Calculated properties

When a neutral missing Ta atom (v(Ta)) (site 3 of 3) in Ta3Mo in P-1 (32-atom cell, Ta-rich) is calculated with GGA-PBEsol, the energy of formation is 3.45 eV.
When a neutral S vacancy (site 1 of 5) in MgHg2Zn2S5 in R3m (30-atom cell, from the pure elements) is calculated with r²SCAN+D3(BJ), the energy of formation is 2.48 eV.
We ran r²SCAN+SOC on a neutral missing Ti atom (v(Ti)) (7-fold site) in Ti5Sn4 in P63/mcm (36-atom cell, Ti-rich) (remark: doubtful: it includes the strain energy of another functional's geometry) and found that its energy of formation is 1.37 eV.
We ran HSE on neutral Ag on the Cu site (Ag(Cu)) in AuAgCu2 in Pmmm (32-atom cell, from the pure elements) (remark: doubtful: it includes the strain energy of another functional's geometry) and found that its energy of formation is 0.31 eV.